Crystal, Case, Method, Remark, (+3/+2) charge transition level above the a-In₂O₃ VBM [eV]
"near-interfacial V_O defect with one Cl atom added, a-HfO₂ on a-In₂O₃", "depth in a-In₂O₃ = 2.4 Å, relative to interface 1", TASK, one site in one model; a metastable level in HSE06; the glass itself may hold the carrier; includes a wider rearrangement of the stack; the same calculation in HSE06 missed its lab check, 0.56